Computed values

crystal	symmetry	case	method	workfunction [eV]
Al₂Ta₃C(001) surface	P4₁32, cubic	7.0 Å thick film	WC	4.10